DFT results

formula  symmetry  case  functional  result  observed
Mn2GaB2  Cmmm  -  DFT (r2SCAN)  ρ 6.72 g/cc; energy above the convex hull of competing phases 89 meV per atom; cohesive energy per atom 4.62 eV per atom; total density of states (TDOS) at EF 0.29 per eV per atom  -
Li16Zn8Ge8O31(O2)  P1  -  DFT (r2SCAN)  modulus of elasticity in shear 42 GPa; Young's modulus 109 GPa  -
beta-Ga2O3  C2/m  -  hybrid DFT (HSE06)  computed minimum direct energy gap 4.20 eV  smallest direct gap 4.76 eV (β, monoclinic)
Y3Th2Sn3  P63/mcm  (11-22) surface  DFT (r2SCAN)  workfunction 3.39 eV  -
Sc3Hf2In3  P63/mcm  -  DFT (r2SCAN)  V/N 23.4 Å3/atom  -
BaNH  Pnna  -  hybrid DFT (HSE06)  formation energy per atom -0.55 eV per atom  BaNH (Fm-3m): formation enthalpy -53.8 kcal/mol (298 K)
KVO2  C2/m  -  r2SCAN+U  ρ 4.10 g/cc; energy above the convex hull of competing phases 34 meV per atom  -
KCu2Sb  C2/m  -  vdW-DF3-opt2  V/N 26.5 Å3/atom  -